DFT results

SnSi2Ge3 in I-4m2 / GFN1-xTB (tight binding) / atomic volume 24.5 Å3/atom
CaRu2O6 in P-31m / r2SCAN / elastic modulus C44 43.76 GPa / Poisson's ratio νH in the Hill approximation 0.317 / aggregate compressional wave velocity VP 5.827 km s⁻¹ / transverse acoustic velocity vT in polycrystalline form 3.019 km s⁻¹ / elastic Debye temperature θD 433.5 K
ordered Cd0.25Hg0.75Se0.75Te0.25 in R3m / WC / atomic volume 30.2 Å3/atom
Y2RuPtZn in Imm2 / r²SCAN+rVV10 / formation enthalpy -0.77 eV atom⁻¹
Y2TaNbSe8 in C2 / PET-OMAD-S (machine-learned potential) / bulk modulus 65 GPa
Hf2TaCN in R3m, fixed Hf2ZrCN cell / PBEsol / electron-phonon resistivity at 300 K 44.0 micro-ohm cm
Cs2LiAuF6 in I4/mmm, +2.25% shear strain between [110] and [001] / r²SCAN+D3(BJ) / energy relative to the unstrained structure 0.510 meV per atom / tangential stress 0.426 GPa
ordered Ga0.5In0.5Bi in R3m / HSE06 / atomic volume 35.2 Å3/atom
ordered HfS0.5Se0.5Te in P3m1 / r²SCAN+D3(BJ) / N(E) within ~0.4 eV of EF 0.212 states/eV per atom
YCa2SbO6 in R3 / r2SCAN / lowest zone-center optical phonon frequency (negative if imaginary) 160.9 cm-1 / average high-frequency dielectric constant 3.642 / directionally averaged long-wavelength refractive index 1.908 / birefringence Δn (ne − no) -0.026
ordered Sr0.25Ca0.75Te0.5S0.5 in Cmmm, (001)-plane biaxial strain: +0.75% / HSE06 / computed smallest direct gap 2.727 eV
VC in Cmcm / PET-OMat-S (machine-learned potential) / lowest zone-center optical phonon frequency (negative if imaginary) -404.6 cm-1